Calculated properties

crystal  space group  case  method  remark  result
CuIr$_4$La$_2$As$_3$  P-4m2  point defect As$_\text{i}^{0}$, 30-atom cell  hybrid DFT (HSE06)  -  DOS within ~0.4 eV of E$_F$ 0.337 states/eV per atom
Sc$_2$PBi  R-3m  point defect Hf$_\text{Sc}$, 1 in 14  hybrid DFT (HSE06)  -  DOS within ~0.4 eV of E$_F$ 0.268 states/eV per atom
Sn$_3$AuBa$_2$  Fmmm  -  hybrid DFT (HSE06)  -  DOS within ~0.4 eV of E$_F$ 0.266 states/eV per atom
SnMoSe4  Cm  neutral Sn vacancy, 36-atom cell  r2SCAN+rVV10  -  DOS within ~0.4 eV of E$_F$ 0.472 states/eV per atom
GaCuMg$_4$  C2/c  point defect Mg$_\text{i}^{0}$, 24-atom cell  r2SCAN+SOC  -  DOS within ~0.4 eV of E$_F$ 0.331 states/eV per atom
Ti3Se2  I4/mmm  Te substituting for Se, 1 in 10  DFT (r2SCAN)  -  DOS within ~0.4 eV of E$_F$ 0.572 states/eV per atom
Al$_7$AuSr$_2$  P4mm  -  DFT-PBEsol  -  DOS within ~0.4 eV of E$_F$ 0.301 states/eV per atom
Ni7Sn8  P2/m  neutral Sn vacancy (next to 5 Ni and 1 Sn), 30-atom cell  SOGGA  -  DOS within ~0.4 eV of E$_F$ 0.504 states/eV per atom
C15 NbCr2  Fd-3m  Cd substituting for Nb, 1 in 8  hybrid DFT (HSE06)  -  DOS within ~0.4 eV of E$_F$ 0.528 states/eV per atom
PdAu3Cu3Sn5  Cm  neutral Au-on-Sn antisite (site 2 of 5), 36-atom cell  DFT-PBEsol  -  DOS within ~0.4 eV of E$_F$ 0.403 states/eV per atom
Mn$_3$Se$_4$Te$_2$  P3m1  point defect Vac$_\text{Mn}^{0}$ (site 2 of 3), 36-atom cell  rVV10  -  DOS within ~0.4 eV of E$_F$ 0.592 states/eV per atom; spin polarization around the Fermi energy 8.14 %; net spin magnetic moment per cell 29.95 Bohr magnetons; largest atomic spin magnetic moment 3.079 Bohr magnetons
In$_2$PdPt$_2$Zr$_3$Mg  Cm  point defect Vac$_\text{Zr}^{0}$ (13-fold site), 27-atom cell  r2SCAN+SOC  -  DOS within ~0.4 eV of E$_F$ 0.548 states/eV per atom
B2 PdAl  Pm-3m  Bi substituting for Pd, 1 in 16  MS-PBEl  -  DOS within ~0.4 eV of E$_F$ 0.288 states/eV per atom
ZnTiSc$_2$N  P4/mmm  point defect Vac$_\text{Sc}^{0}$, 30-atom cell  DFT-PBEsol  -  DOS within ~0.4 eV of E$_F$ 0.743 states/eV per atom
Heusler Rh2CuSn  Fm-3m  Pt substituting for Rh, 1 in 16  hybrid DFT (HSE06)  -  DOS within ~0.4 eV of E$_F$ 0.245 states/eV per atom
Al$_4$MgLi$_3$  P-4m2  point defect Vac$_\text{Mg}^{0}$, 32-atom cell  DFT-PBEsol  doubtful: it relaxed to a cell whose proportions differ from the given one's by over 8%  DOS within ~0.4 eV of E$_F$ 0.326 states/eV per atom
Mo$_2$NbTa$_3$  P4/mmm  -  DFT (r2SCAN)  -  DOS within ~0.4 eV of E$_F$ 0.960 states/eV per atom
Sc4AgAl3  Pmmm  neutral Al-on-Sc antisite (next to 4 Ag and 4 Al), 32-atom cell  hybrid DFT (HSE06)  -  DOS within ~0.4 eV of E$_F$ 0.453 states/eV per atom
Ir$_4$TiLa$_2$Ge$_3$  P-4m2  point defect La$_\text{i}^{0}$, 30-atom cell  hybrid DFT (HSE06)  doubtful: the average over energy may be far from the value at the Fermi level itself, and can even change the other way  DOS within ~0.4 eV of E$_F$ 0.406 states/eV per atom
AlGa$_2$N$_2$As  P3m1  point defect S$_\text{As}$ (next to 1 Al and 3 Ga), 12.5% S  DFT (r2SCAN)  -  DOS within ~0.4 eV of E$_F$ 0.101 states/eV per atom
NiRuSi  P3m1  point defect Pt$_\text{Ru}$ (next to 5 Ni, 3 Ru and 6 Si), 25% Pt  optPBE-vdW  -  DOS within ~0.4 eV of E$_F$ 0.565 states/eV per atom
TiZrN$_2$  I4$_1$/amd  point defect Ti$_\text{Zr}^{0}$, 32-atom cell  HSE03  -  DOS within ~0.4 eV of E$_F$ 0.374 states/eV per atom
HfCu4Zn  F-43m  neutral Hf-on-Cu antisite, 24-atom cell  hybrid DFT (HSE06)  -  DOS within ~0.4 eV of E$_F$ 0.358 states/eV per atom
Pt$_2$Si  P31m  -  HSEsol  -  DOS within ~0.4 eV of E$_F$ 0.138 states/eV per atom